Simulation summary

Task: estimate the SevenNet-l3i5 (machine-learned potential) result for Fe substituting for Cu in ZrCuSiP in P4/nmm (1 in 8).
Answer: energy of substitution -0.6 eV